DFT results

Calculations on a $\mathrm{Sn_{In}}$ center (site 1 of 2) in YZnIn$_{6}$ (P4/mmm) (1 in 24) with HSE06 (remark: doubtful: it includes the strain energy of another functional's geometry) yield a substitutional energy of 0.02 eV.

Calculations on an atomically thin sheet of ordered W$_{0.2}$Mo$_{0.8}$S$_{0.8}$Se$_{1.2}$ (Cm) (2 layers) with r2SCAN+D3(BJ) yield a calculated E$_{g}$ of 1.22 eV.

With r²SCAN, we obtain for ordered W$_{1.5}$Mo$_{0.5}$TaAl (Pm) a calculated E$_{g}$ of 0.00 eV.

Calculations on ordered Mg$_{0.2}$Cd$_{0.2}$Zn$_{0.6}$Te (Imm2) with PBEsol yield a directionally averaged hole effective mass (harmonic mean) of 0.241 m_0, a shear modulus (VRH average) of 18.07 GPa, a Young's modulus (Voigt–Reuss–Hill average) of 47.83 GPa, a Poisson's ratio (Hill) of 0.323 and a longitudinal wave velocity of the polycrystalline aggregate of 3.597 km/s.

With r²SCAN, we obtain for Pd$_{3}$InSn$_{2}$ (C2/m) a lattice parameter a of 7.080 Å, a cell length b of 12.26 Å and a c-axis lattice parameter of 5.572 Å.

Calculations on a (1 0 1)-oriented L10 VIr surface (P4/mmm) (13.1 Å film) with MS-PBEl yield a calculated E$_{g}$ of 0.00 eV.

With HSE06, we obtain for a (0 0 1)-oriented Hf$_{2}$Ta$_{3}$ surface (C2/m) (11.6 Å film) a work function Φ of 3.34 eV.

Calculations on a $\mathrm{Si_{As}}$ center in cobaltite (CoAsS) (1 in 8) with HSE06 yield a calculated largest eigenvalue gap in the neighborhood of the Fermi level of 1.508 eV and a calculated energy separation between the highest filled and lowest empty states of 0.000 eV. As measured, undoped CoAsS (cobaltite, Pca21) has a band gap of 0.6 eV (298 K).

With HSE06, we obtain for a $\mathrm{Sc_{Ti}}$ center in TiWCoPt (Pmmm) (1 in 8) a substitutional energy of 0.75 eV.

Calculations on the (001) surface of Rb2CoF4 (I4/mmm) (20.5 Å film) with PBEsol yield a work function Φ of 2.39 eV.

With PBEsol+D3(BJ), we obtain for the (11-20) surface of Cd2Hg2STe3 (R3m) (9.0 Å film) an EA of 3.99 eV.

With HSE03+SOC, we obtain for a (1 1 0)-oriented CaMgLa$_{2}$ surface (P4/mmm) (11.3 Å film) a calculated E$_{g}$ of 0.00 eV.